Computed values

Q: What does r2SCAN give for cubic Ba2PtNiSe6 (#225)?
A: The Poisson's ratio from the Hill-averaged bulk and shear moduli is 0.441, the speed of sound (longitudinal, polycrystalline) is 3.403 km/s, the transverse acoustic velocity vT in polycrystalline form is 1.104 km/s and the Debye temperature from elastic constants is 128.6 K.

Q: What does r2SCAN give for cubic V7Ir (#229)?
A: The Poisson's ratio from the Hill-averaged bulk and shear moduli is 0.419, the speed of sound (longitudinal, polycrystalline) is 5.662 km/s, the transverse acoustic velocity vT in polycrystalline form is 2.111 km/s and the Debye temperature from elastic constants is 301.7 K.

Q: What does r2SCAN give for MgYIr4 (F-43m)?
A: The Poisson's ratio from the Hill-averaged bulk and shear moduli is 0.370, the speed of sound (longitudinal, polycrystalline) is 4.560 km/s, the transverse acoustic velocity vT in polycrystalline form is 2.074 km/s and the Debye temperature from elastic constants is 269.8 K.

Task: estimate the optB86b-vdW result for cubic ScIr2Al (#225).
Answer: Poisson's ratio from the Hill-averaged bulk and shear moduli 0.272, speed of sound (longitudinal, polycrystalline) 5.291 km/s, transverse acoustic velocity vT in polycrystalline form 2.961 km/s and Debye temperature from elastic constants 398.1 K

Task: estimate the PBEsol result for orthorhombic Cr2RhPt (#65) (at the lattice parameters of V2RhPt).
Answer: Poisson's ratio from the Hill-averaged bulk and shear moduli 0.221, speed of sound (longitudinal, polycrystalline) 5.751 km/s, transverse acoustic velocity vT in polycrystalline form 3.444 km/s and Debye temperature from elastic constants 475.7 K

Q: What does GAM give for cubic Sc4NO3 (#221)?
A: The Poisson's ratio from the Hill-averaged bulk and shear moduli is 0.232, the speed of sound (longitudinal, polycrystalline) is 8.564 km/s, the transverse acoustic velocity vT in polycrystalline form is 5.061 km/s and the Debye temperature from elastic constants is 739.2 K.

Task: estimate the r2SCAN result for LaIr2 (Fd-3m).
Answer: Poisson's ratio from the Hill-averaged bulk and shear moduli 0.338, speed of sound (longitudinal, polycrystalline) 4.289 km/s, transverse acoustic velocity vT in polycrystalline form 2.121 km/s and Debye temperature from elastic constants 265.3 K

Task: estimate the optB88-vdW result for pyrite-type platinum diphosphide (#205).
Answer: Poisson's ratio from the Hill-averaged bulk and shear moduli 0.214, speed of sound (longitudinal, polycrystalline) 6.081 km/s, transverse acoustic velocity vT in polycrystalline form 3.668 km/s and Debye temperature from elastic constants 477.7 K

Task: estimate the PBEsol result for C15 ScIr2 (Fd-3m).
Answer: Poisson's ratio from the Hill-averaged bulk and shear moduli 0.298, speed of sound (longitudinal, polycrystalline) 5.164 km/s, transverse acoustic velocity vT in polycrystalline form 2.768 km/s and Debye temperature from elastic constants 362.4 K

Task: estimate the r2SCAN result for vacancy-ordered double perovskite Cs2SnCl6 (Fm-3m).
Answer: Poisson's ratio from the Hill-averaged bulk and shear moduli 0.270, speed of sound (longitudinal, polycrystalline) 2.421 km/s, transverse acoustic velocity vT in polycrystalline form 1.359 km/s and Debye temperature from elastic constants 142.2 K

Q: What does HSE06 give for cubic Y6Ga2N (#225)?
A: The Poisson's ratio from the Hill-averaged bulk and shear moduli is 0.217, the speed of sound (longitudinal, polycrystalline) is 4.864 km/s, the transverse acoustic velocity vT in polycrystalline form is 2.923 km/s and the Debye temperature from elastic constants is 333.6 K.

Q: What does WC give for Ba6ZrO8 (Fm-3m)?
A: The Poisson's ratio from the Hill-averaged bulk and shear moduli is 0.273, the speed of sound (longitudinal, polycrystalline) is 5.054 km/s, the transverse acoustic velocity vT in polycrystalline form is 2.822 km/s and the Debye temperature from elastic constants is 341.8 K.

Task: estimate the PBEsol result for cubic Cr4CoRh (#216).
Answer: Poisson's ratio from the Hill-averaged bulk and shear moduli 0.310, speed of sound (longitudinal, polycrystalline) 6.857 km/s, transverse acoustic velocity vT in polycrystalline form 3.601 km/s and Debye temperature from elastic constants 530.6 K

Task: estimate the LDA result for trigonal Mn2Ga2Se5 (#164) (remark: not the ground state).
Answer: Poisson's ratio from the Hill-averaged bulk and shear moduli 0.291

Q: What does r2SCAN give for cubic perovskite barium bismuthate (at 2 GPa)?
A: The Poisson's ratio from the Hill-averaged bulk and shear moduli is 0.282, the speed of sound (longitudinal, polycrystalline) is 5.266 km/s, the transverse acoustic velocity vT in polycrystalline form is 2.901 km/s and the Debye temperature from elastic constants is 378.3 K.

Task: estimate the PBEsol result for cubic W3Ir (#223).
Answer: Poisson's ratio from the Hill-averaged bulk and shear moduli 0.315, speed of sound (longitudinal, polycrystalline) 5.157 km/s, transverse acoustic velocity vT in polycrystalline form 2.682 km/s and Debye temperature from elastic constants 359.2 K

Q: What does LDA give for cubic ZnIr2Ge (#225)?
A: The Poisson's ratio from the Hill-averaged bulk and shear moduli is 0.394, the speed of sound (longitudinal, polycrystalline) is 4.668 km/s, the transverse acoustic velocity vT in polycrystalline form is 1.952 km/s and the Debye temperature from elastic constants is 276.6 K.

Q: What does r2SCAN give for cubic Nb4CuTe8 (#216) (at the lattice parameters of V4CuTe8)?
A: The Poisson's ratio from the Hill-averaged bulk and shear moduli is 0.347, the speed of sound (longitudinal, polycrystalline) is 3.925 km/s, the transverse acoustic velocity vT in polycrystalline form is 1.902 km/s and the Debye temperature from elastic constants is 216.2 K.

Q: What does PBEsol give for cubic Hg3SnS4 (#221)?
A: The Poisson's ratio from the Hill-averaged bulk and shear moduli is 0.340, the speed of sound (longitudinal, polycrystalline) is 3.684 km/s, the transverse acoustic velocity vT in polycrystalline form is 1.815 km/s and the Debye temperature from elastic constants is 219.9 K.

Task: estimate the PBEsol result for orthorhombic W2CoPt (#47).
Answer: Poisson's ratio from the Hill-averaged bulk and shear moduli 0.314, speed of sound (longitudinal, polycrystalline) 5.159 km/s, transverse acoustic velocity vT in polycrystalline form 2.687 km/s and Debye temperature from elastic constants 371.3 K

Task: estimate the N12 result for cubic Ba6SnO8 (#225).
Answer: Poisson's ratio from the Hill-averaged bulk and shear moduli 0.292, speed of sound (longitudinal, polycrystalline) 4.687 km/s, transverse acoustic velocity vT in polycrystalline form 2.540 km/s and Debye temperature from elastic constants 308.7 K

Task: estimate the r2SCAN result for cubic Nb6NiPt (#200).
Answer: Poisson's ratio from the Hill-averaged bulk and shear moduli 0.312, speed of sound (longitudinal, polycrystalline) 5.665 km/s, transverse acoustic velocity vT in polycrystalline form 2.963 km/s and Debye temperature from elastic constants 385.2 K

Q: What does PBEsol give for double perovskite barium manganese tungstate (remark: not the ground state)?
A: The Poisson's ratio from the Hill-averaged bulk and shear moduli is 0.305, the speed of sound (longitudinal, polycrystalline) is 4.954 km/s, the transverse acoustic velocity vT in polycrystalline form is 2.625 km/s and the Debye temperature from elastic constants is 366.8 K.

Q: What does HSE06 give for Ti6PtIn (Pm-3)?
A: The Poisson's ratio from the Hill-averaged bulk and shear moduli is 0.299, the speed of sound (longitudinal, polycrystalline) is 5.639 km/s, the transverse acoustic velocity vT in polycrystalline form is 3.018 km/s and the Debye temperature from elastic constants is 392.5 K.